{"compound": "monoclinic Rb2 S2 Se2 Sr1 Zn2", "space_group": "#8", "method": "MACE-MPA-0 (machine-learned potential)", "Hill-averaged shear modulus G_H [GPa]": 12.88, "Hill Young's modulus E_H [GPa]": 32.77, "largest normal-mode wavenumber at the simulation cell's Brillouin-zone center [cm⁻¹]": 271.0, "ΔE_mix vs. C2/m Rb2SrZn2S4 and C2/m Rb2SrZn2Se4 [meV per atom]": 5.143, "Poisson's ratio (Voigt–Reuss–Hill average)": 0.272, "polycrystalline longitudinal sound velocity [km/s]": 3.256}
{"compound": "monoclinic Ba1 Cr1 Cu1 S2 Te1", "space_group": "#11", "method": "SevenNet-0 (machine-learned potential)", "Hill-averaged shear modulus G_H [GPa]": 18.20, "Hill Young's modulus E_H [GPa]": 48.47, "largest normal-mode wavenumber at the simulation cell's Brillouin-zone center [cm⁻¹]": 263.4, "ΔE_mix vs. P21/m BaCuCrTe3 and P21/m BaCuCrS3 [meV per atom]": 40.71, "Poisson's ratio (Voigt–Reuss–Hill average)": 0.331, "polycrystalline longitudinal sound velocity [km/s]": 3.749}
{"compound": "TaAu5", "space_group": "C2/m", "method": "PET-MAD-S 1.6 (machine-learned potential)", "Hill-averaged shear modulus G_H [GPa]": 22.95, "Hill Young's modulus E_H [GPa]": 64.95, "Poisson's ratio (Voigt–Reuss–Hill average)": 0.415, "polycrystalline longitudinal sound velocity [km/s]": 2.942, "polycrystalline shear wave velocity [km/s]": 1.123, "Debye characteristic temperature from elastic data [K]": 145.4}
{"compound": "orthorhombic Al4 Co5 Ru1 Ti1 W1", "space_group": "#47", "method": "PET-OMat-S (machine-learned potential)", "Hill-averaged shear modulus G_H [GPa]": 75.05, "Hill Young's modulus E_H [GPa]": 197.5, "largest normal-mode wavenumber at the simulation cell's Brillouin-zone center [cm⁻¹]": 350.2, "ΔE_mix vs. Pmmm TiWRu6Al4 and Pmmm TiWCo6Al4 [meV per atom]": 25.41, "Poisson's ratio (Voigt–Reuss–Hill average)": 0.316, "polycrystalline longitudinal sound velocity [km/s]": 5.898}
{"compound": "Ag3Br2Cl2", "space_group": "P-1", "method": "MACE-MPA-0 (machine-learned potential)", "Hill-averaged shear modulus G_H [GPa]": 7.47, "Hill Young's modulus E_H [GPa]": 19.56, "Poisson's ratio (Voigt–Reuss–Hill average)": 0.309, "polycrystalline longitudinal sound velocity [km/s]": 2.357, "polycrystalline shear wave velocity [km/s]": 1.238, "Debye characteristic temperature from elastic data [K]": 137.4}
{"compound": "monoclinic O5 Sr2 Y2", "space_group": "#12", "method": "r2SCAN", "Hill-averaged shear modulus G_H [GPa]": 53.91, "Hill Young's modulus E_H [GPa]": 140.2, "Poisson's ratio (Voigt–Reuss–Hill average)": 0.300, "polycrystalline longitudinal sound velocity [km/s]": 6.167, "polycrystalline shear wave velocity [km/s]": 3.295, "Debye characteristic temperature from elastic data [K]": 434.0}
{"compound": "CdIn2SnAsP3", "space_group": "Cm", "method": "PET-OMat-S (machine-learned potential)", "Hill-averaged shear modulus G_H [GPa]": 29.67, "Hill Young's modulus E_H [GPa]": 75.16, "ΔE_mix vs. I-42m CdIn2SnAs4 and I-42m CdIn2SnP4 [meV per atom]": 3.258, "Poisson's ratio (Voigt–Reuss–Hill average)": 0.267, "polycrystalline longitudinal sound velocity [km/s]": 4.402, "polycrystalline shear wave velocity [km/s]": 2.483}
{"compound": "K2LiRhH6", "space_group": "Fm-3m", "method": "PET-OMAD-S (machine-learned potential)", "Hill-averaged shear modulus G_H [GPa]": 22.84, "Hill Young's modulus E_H [GPa]": 53.52, "second-order elastic constant C11 [GPa]": 45.46, "second-order elastic constant C12 [GPa]": 18.01, "second-order elastic constant C44 [GPa]": 32.13, "largest normal-mode wavenumber at the simulation cell's Brillouin-zone center [cm⁻¹]": 1841}
{"compound": "monoclinic Ge1 Si3 Sn2", "space_group": "#4", "method": "MACE-MPA-0 (machine-learned potential)", "Hill-averaged shear modulus G_H [GPa]": 19.49, "Hill Young's modulus E_H [GPa]": 51.42, "largest normal-mode wavenumber at the simulation cell's Brillouin-zone center [cm⁻¹]": 372.3, "Poisson's ratio (Voigt–Reuss–Hill average)": 0.319, "theoretical Vickers hardness (H_v, empirical model) [GPa]": 2.943, "polycrystalline longitudinal sound velocity [km/s]": 3.925}
{"compound": "hexagonal Ag3 Cu1", "space_group": "#187", "method": "EAM (force field)", "Hill-averaged shear modulus G_H [GPa]": 36.16, "Hill Young's modulus E_H [GPa]": 98.38, "second-order elastic constant C11 [GPa]": 174.6, "second-order elastic constant C12 [GPa]": 101.4, "second-order elastic constant C13 [GPa]": 80.74, "second-order elastic constant C33 [GPa]": 181.5}
{"compound": "TiZr4In", "space_group": "P2/m", "method": "PET-OMat-S (machine-learned potential)", "Hill-averaged shear modulus G_H [GPa]": 26.94, "Hill Young's modulus E_H [GPa]": 72.85, "Poisson's ratio (Voigt–Reuss–Hill average)": 0.352, "polycrystalline longitudinal sound velocity [km/s]": 4.207, "polycrystalline shear wave velocity [km/s]": 2.010, "Debye characteristic temperature from elastic data [K]": 240.5}
{"compound": "cubic Cr1 Ir1 Ti1 Zn1", "space_group": "#216", "method": "MACE-MPA-0 (machine-learned potential)", "Hill-averaged shear modulus G_H [GPa]": 81.52, "Hill Young's modulus E_H [GPa]": 215.6, "second-order elastic constant C11 [GPa]": 268.0, "second-order elastic constant C12 [GPa]": 169.3, "second-order elastic constant C44 [GPa]": 114.1, "Poisson's ratio (Voigt–Reuss–Hill average)": 0.322}